DFT results

Crystal  Space group  System  Theory  Result
ZrSi2-type hafnium digermanide  -  uniaxially strained by -1% along [001]  MACE-MPA-0 (machine-learned potential)  energy relative to the unstrained cell 1.013 meV/atom; uniaxial stress, positive in tension -1.807 GPa
Hf2S  P63/mmc  -1.2% biaxial strain in the (10-10) plane  LDA  energy relative to the unstrained cell 4.456 meV/atom; mean in-plane stress, positive in tension -3.313 GPa
tetragonal Cs2SnCl2I2  I4/mmm  (100) plane strained biaxially by +1.6%  LDA  energy relative to the unstrained cell 2.631 meV/atom; mean in-plane stress, positive in tension 0.653 GPa
In5AlAs2Sb4  P3m1  +1% biaxial strain in the (0001) plane  r2SCAN  energy relative to the unstrained cell 1.975 meV/atom; mean in-plane stress, positive in tension 0.974 GPa
Ba2TcH7  Cm  +6.75% shear strain between [001] and [010]  PBEsol  energy relative to the unstrained cell 1.495 meV/atom; shear stress 0.514 GPa
HfZrO4  P-4m2  +3% shear strain between [001] and [110]  vdW-DF-cx  energy relative to the unstrained cell 1.130 meV/atom; shear stress 1.001 GPa
shirokshinite (KNaMg2Si4O10F2)  -  uniaxially strained by -1.5% along [100]  PET-MAD-S 1.6 (machine-learned potential)  energy relative to the unstrained cell 1.697 meV/atom; uniaxial stress, positive in tension -3.019 GPa
V2Au  C2/m  -0.8% uniaxial strain along [001]  PET-OMat-S (machine-learned potential)  energy relative to the unstrained cell 0.228 meV/atom; uniaxial stress, positive in tension -0.683 GPa